{"formula": "Ru8Rh", "sg": "I4/mmm", "xc": "r2SCAN meta-GGA", "density [g/cm3]": 12.40, "E_compound − E_competing phases [meV per atom]": 101, "cohesive energy [eV per atom]": 6.10, "density of states at the Fermi energy [per eV per atom]": 1.11}
{"formula": "FeIrO4", "sg": "I41md", "xc": "r²SCANh", "volume per atom [A^3/atom]": 10.4}
{"formula": "zirconium titanium tin oxide Zr3TiSn4O12", "sg": "Pm", "case": "(010) slab", "xc": "r2SCAN meta-GGA", "surface energy σ [J/m²]": 1.08}
{"formula": "CuGa3P2Se2", "sg": "P-4m2", "xc": "r²SCAN+rVV10", "density [g/cm3]": 4.92, "E_compound − E_competing phases [meV per atom]": 8, "cohesive energy [eV per atom]": 3.75}
{"formula": "thorium neptunium nitride Th3NpN6", "sg": "R-3", "xc": "r2SCAN meta-GGA", "bulk modulus K [GPa]": 169}
{"formula": "bismuth scandium telluride BiSc3Te2", "sg": "Immm", "xc": "r2SCAN meta-GGA", "proportion of the positive part of the thermal expansion coefficient α at room temperature cancelled by phonons with Grüneisen parameter γ < 0, from the r2SCAN functional [%]": 0.00, "αV/3 at room temperature (r2SCAN, full QHA) [ppm/°C]": 15.5}
{"formula": "Sc3SeS2", "sg": "P63mc", "xc": "r2SCAN meta-GGA", "density [g/cm3]": 4.12, "E_compound − E_competing phases [meV per atom]": 58, "density of states at the Fermi energy [per eV per atom]": 0.60}
{"formula": "yttrium iridium oxide Y3IrO", "sg": "Cmcm", "xc": "the bands' velocities (r²SCAN, with PBEsol's spin-orbit correction)", "plasma energy ħω_p (r2SCAN) [eV]": 2.10}
{"formula": "M'-type lutetium tantalate", "xc": "G0W0@r²SCAN (with r²SCAN's spin-orbit coupling added)", "calculated spin-orbit-corrected G0W0 minimum direct gap [eV]": 6.57, "lowest direct bandgap relative to the fundamental bandgap (one-shot GW with spin-orbit interaction) [eV]": 0.32}
{"formula": "ilmenite-type MgGeO3", "sg": "R-3", "xc": "r²SCAN+rVV10", "G-modulus [GPa]": 110, "modulus of elasticity in tension [GPa]": 277}
{"formula": "SiTe", "sg": "Cmc21", "xc": "r²SCAN+rVV10", "G-modulus [GPa]": 19, "modulus of elasticity in tension [GPa]": 46}
{"formula": "scandium rhodium silicide Sc3RhSi3", "sg": "Pnma", "case": "wavelength: 555, thickness: 200", "xc": "GGA-PBEsol", "minimum plasma frequency over polarization directions [eV]": 1.62, "intermediate principal plasma energy normalized to the largest": 0.95, "reflectance at 555 nm [%]": 48, "localized surface plasmon resonance quality factor −ε1/ε2 at 555 nm": 0.00, "lightness L*": 74.7, "a*": 1}